Simulation summary

Task: estimate the GFN1-xTB (tight binding) result for 3C-silicon carbide.
Answer: E − E(R3m) -587.6 meV/atom